Simulation summary

When CdHgSe2Te2Zn2 (C2) is calculated with r2SCAN, the volume is 28.7 Å³/atom.
We ran r2SCAN on LaPdRuY (F-43m) and found that its volume is 21.9 Å³/atom.